r²SCAN predicts that substitutional phosphorus on the oxygen site (site 1 of 2) in minium (Pb3O4) (1 in every 16 substituted) has a lattice parameter c of 6.716 Å, a mean dopant–neighbour distance over the 3 closest atoms of 2.662 Å and a volume change per atom of 1.962 %.